Computed values

the reaction Ru(cymene)(tmm)* → Ru(CH2C(CH)CH2)(cymene)* + H* on Ru(0001) precovered with 5.0 O per nm², 1.59 nm² cell, cymene: p-cymene, tmm: trimethylenemethane by optB88-vdW//rev-vdW-DF2 (remark: the same calculation in rev-vdW-DF2 missed its lab check on clean surfaces' barriers; the barrier may be too low, as DFT didn't follow the whole path; the clean surface's value is doubtful) => ETS(covered) − ETS(clean), both relative to the gas phase 0.22 eV
the reaction AlCl3* → AlCl2* + Cl* on Al/Ni-terminated NiAl(110) precovered with 1.2 iPr-amd per nm², 1.64 nm² cell, iPr-amd: N,N'-diisopropylacetamidinate by optB88-vdW//rev-vdW-DF2 (remark: the same calculation in rev-vdW-DF2 missed its lab check on clean surfaces' barriers; the barrier may be too high, as the path starts above the reactants' lowest state; the clean surface's cell may differ in width) => ETS(covered) − ETS(clean), both relative to the gas phase 0.14 eV
the reaction SiH3N(CH3)2* → SiH2N(CH3)2* + H* on Si-terminated C54-TiSi2(111) precovered with 10.3 Cl per nm², 1.36 nm² cell by optB88-vdW//rev-vdW-DF2 (remark: the same calculation in rev-vdW-DF2 missed its lab check on clean surfaces' barriers; the layer has a lower arrangement that the search missed; the surface itself rearranges; counts from the reactant's rearranged layer; the top may be too high, as its layer is in a higher form than the reactant's; may include a further rebuilding of the surface; it binds differently on the clean surface) => ETS(covered) − ETS(clean), both relative to the gas phase 2.01 eV
the reaction N2O* → NO* + N* on Mo(110) precovered with 2.3 (Cp) per nm², 1.75 nm² cell by r²SCAN+rVV10//rev-vdW-DF2 (remark: the same calculation in rev-vdW-DF2 missed its lab check on clean surfaces' barriers; the clean surface's cell may differ in width; the clean surface's value is doubtful) => ETS(covered) − ETS(clean), both relative to the gas phase -0.42 eV
reaction HCOOH* → HCO* + OH* on Ir(111) precovered with 2.5 Me-amd per nm², 1.61 nm² cell, Me-amd: N,N'-dimethylacetamidinate by optB88-vdW//rev-vdW-DF2 (remark: the same calculation in rev-vdW-DF2 missed its lab check on clean surfaces' barriers; it binds differently on the clean surface; the clean surface's cell may differ in width) => ETS(covered) − ETS(clean), both relative to the gas phase -0.13 eV
reaction Rh(MeCp)(chd)* → Rh(cyclo[C(CH2)CHCHCHCH])(chd)* + H* on Rh(111) precovered with 5.7 NH per nm², 1.57 nm² cell, chd: 1,3-cyclohexadiene by rev-vdW-DF2 (remark: this method missed its lab check on clean surfaces' barriers; the barrier may be far too high, as the path may not begin at the reactant's lowest pose; it binds differently on the clean surface) => ETS(covered) − ETS(clean), both relative to the gas phase 1.26 eV
reaction CH* → C* + H* on Al-terminated Al3Ti(110) precovered with 10.7 C per nm², in-plane cell area 1.4 nm² by optB88-vdW//rev-vdW-DF2 (remark: the same calculation in rev-vdW-DF2 missed its lab check on clean surfaces' barriers; the layer has a lower arrangement that the search missed; the surface itself rearranges; counts from the reactant's rearranged layer; may include a further rebuilding of the surface) => ETS(covered) − ETS(clean), both relative to the gas phase -0.16 eV
reaction Co(EtCp)2* → Co(EtCp)* + (EtCp)* on Si-terminated CoSi2(111) precovered with 8.1 H per nm², in-plane cell area 1.49 nm² by optB88-vdW//rev-vdW-DF2 (remark: the same calculation in rev-vdW-DF2 missed its lab check on clean surfaces' barriers; the layer has a lower arrangement that the search missed; the saddle is mainly another motion than the bond's breaking; it binds differently on the clean surface; the clean surface's value is doubtful) => ETS(covered) − ETS(clean), both relative to the gas phase -0.24 eV
Si₂H₆* → SiH₃SiH₂* + H* on Br-precovered, Si-terminated TaSi₂(101̄2) (7.9 Br/nm²), in-plane cell area 1.53 nm² by RPBE//rev-vdW-DF2 (remark: the layer has a lower arrangement that the search missed; the saddle has no imaginary mode on a rigid slab; the surface itself rearranges; the layer rearranges into a higher form than its reference, and a lower one may exist; may include a further rebuilding of the surface; DFT didn't follow the whole path; it binds differently on the clean surface; the clean surface's value is doubtful) => ETS(covered) − ETS(clean), both relative to the gas phase 2.42 eV
reaction SiCH3* → CH3* + Si* on Si-terminated NbSi2(10-12) precovered with 9.8 C per nm², in-plane cell area 1.53 nm² by optB88-vdW//rev-vdW-DF2 (remark: the same calculation in rev-vdW-DF2 missed its lab check on clean surfaces' barriers; the layer has a lower arrangement that the search missed; the surface itself rearranges; counts from the reactant's rearranged layer; the top may be too high, as its layer is in a higher form than the reactant's; the search may have missed a lower arrangement of the layer; may include a further rebuilding of the surface; the layer is metastable) => ETS(covered) − ETS(clean), both relative to the gas phase 1.32 eV